third transition state in the aqueous cleavage of the Mo-N bond of MoO2(OH)-NHMoO2OH (a cluster model of the oxidised surface of a nitride of Mo) by HO2⁻ (keeping its O-O bond), 3 further explicit waters, etchant at 1 mol/L, a path on which the metal first binds the new group; at this point: Mo-N breaks; ωB97M-V/SMD//B3LYP-D4; WBI(Mo–N_leaving) 0.04; partial charge on the central Mo from IAO population analysis 1.93 e; charge of the departing N atom in the intrinsic atomic orbital basis -0.96 e